Calculated properties

a-InGaZnO (In:Ga:Zn = 10:1:1), In atom (neighbours O at 2.08, 2.13, 2.13 and 2.13 Å; H at 1.83 Å; nearest metal In at 3.07 Å; 1.83 Å from the defect) at an O vacancy holding one H (charge +1; as H on metal; the missing O was bonded to 3 In; nearest metals In at 2.0 Å, In at 2.3 Å, In at 2.4 Å, In at 3.1 Å and In at 3.6 Å)
functional: HSE06 on r2SCAN geometries
remark: such values missed their lab check, which had only other elements; a learned potential made the glass
C_Q (e²qQ/h) of ¹¹⁵In: 336 MHz
asymmetry η_Q of the quadrupole coupling tensor: 0.45

reaction SiH2I2* → SiH2I* + I* on Si-terminated PtSi(011) (axes b < a < c) precovered with 6.3 Cl per nm², 1.58 nm² cell
functional: rev-vdW-DF2
remark: the barrier may be too high, as the path starts above the reactants' lowest state; the layer rearranges into a higher form than its reference, and a lower one may exist
r(I···Si) of the scissile bond in the transition structure: 2.64 Å
magnitude of the imaginary frequency at the transition state in the rigid-slab approximation: 32 cm-1
net Bader charge on the adsorbate in the activated complex: 0.35 e
ZPE(TS) − ZPE(reactant state): -0.03 eV